With GGA-PBEsol, we obtain for trigonal KCu3S2 [P-3m1] a ΔEf of -0.48 eV atom⁻¹.
With GGA-PBEsol, we obtain for cubic NbRuBi [F-43m] a ΔEf of -0.05 eV atom⁻¹.
Calculations on tetragonal KMgSb [P4/nmm] with HSE (remark: doubtful: it includes the strain energy of another functional's geometry) yield a ΔEf of -0.69 eV atom⁻¹.
With DFT-LDA, we obtain for cubic HfRu3B [Pm-3m] a ΔEf of -0.45 eV atom⁻¹.
With GGA-PBEsol, we obtain for orthorhombic Hf2RuN3 [Immm] a ΔEf of -1.14 eV atom⁻¹.
With GGA-PBEsol, we obtain for rhombohedral In3Al2P3Sb2 [R3m] a ΔEf of -0.16 eV atom⁻¹.
Calculations on ZrZn2Si [P4/mmm] with vdW-DF2 yield a ΔEf of -0.21 eV atom⁻¹.
Calculations on Cu2PdZn3 [P4/mmm] with optPBE-vdW yield a ΔEf of -0.22 eV atom⁻¹.
Calculations on Pb3Zn2SeSTe3 [Cm] with r²SCAN+rVV10 yield a ΔEf of -0.48 eV atom⁻¹.
With r²SCAN, we obtain for tetragonal Mg4ZrAg [P4/mmm] a ΔEf of -0.07 eV atom⁻¹.
Calculations on monoclinic BaH4O2BrCl [Cm] with MS1 yield a ΔEf of -1.51 eV atom⁻¹.
Calculations on rhombohedral InBAl3N5 [R3m] with PET-MAD-S 1.6 (machine-learned potential) yield a ΔEf of -0.95 eV atom⁻¹.
Calculations on tetragonal K2NbRuO6 [P4/mmm] with MACE-MPA-0 (machine-learned potential) yield a ΔEf of -1.94 eV atom⁻¹.
With N12, we obtain for Sc2Cu3In2 [R-3m] a ΔEf of -0.13 eV atom⁻¹.
Calculations on Cu2FeCl4 [I-42m] with HSE yield a ΔEf of -0.92 eV atom⁻¹.
Calculations on orthorhombic TiAl5Mo3Ni3 [Cmm2] with GGA-PBEsol yield a ΔEf of -0.36 eV atom⁻¹.
Calculations on MgThI6 [P-31m] with SevenNet-l3i5+D3(BJ) (machine-learned potential) yield a ΔEf of -1.45 eV atom⁻¹.
Calculations on monoclinic Hf2ZrSSe5 [Cm] with PET-OMAD-S+D3(BJ) (machine-learned potential) yield a ΔEf of -1.38 eV atom⁻¹.
Calculations on Ni2Al [Cmc21] with rMS-RPBEl yield a ΔEf of -0.33 eV atom⁻¹.
Calculations on Au2InSnSb2 [R3m] with rev-vdW-DF2 (remark: doubtful: it includes the strain energy of another functional's geometry) yield a ΔEf of 0.01 eV atom⁻¹.
With GGA-PBEsol, we obtain for tetragonal strontium magnesium molybdenum oxide a ΔEf of -2.73 eV atom⁻¹.
Calculations on Hf4SiC2P [P-6m2] with r²SCAN yield a ΔEf of -1.06 eV atom⁻¹.
With r²SCAN, we obtain for hexagonal NaPd3B [P6/mmm] a ΔEf of -0.34 eV atom⁻¹.
With GGA-PBEsol, we obtain for trigonal GaIn2As2Sb [P3m1] a ΔEf of -0.12 eV atom⁻¹.
With HSE, we obtain for orthorhombic Rb2PdCl3Br [Amm2] a ΔEf of -1.53 eV atom⁻¹.
With MACE-MPA-0 (machine-learned potential), we obtain for AgNi4Zn5 [P4/mmm] a ΔEf of -0.20 eV atom⁻¹.
With PET-OMAD-S+D3(BJ) (machine-learned potential), we obtain for trigonal InGeSbS [P3m1] a ΔEf of -0.21 eV atom⁻¹.
Calculations on orthorhombic SbInO3 [Pna2_1] with GGA-PBEsol yield a ΔEf of -1.42 eV atom⁻¹.
With r²SCAN, we obtain for tetragonal SrCaSe6 [P-4] a ΔEf of -1.07 eV atom⁻¹.
With HSE, we obtain for tetragonal CdAgCu [I4mm] a ΔEf of -0.01 eV atom⁻¹.
Calculations on trigonal Sn3C2Si3 [P3m1] with GGA-PBEsol yield a ΔEf of 0.19 eV atom⁻¹.
With GGA-PBEsol, we obtain for Ba3Zr2PbO9 [P-3m1] a ΔEf of -2.85 eV atom⁻¹.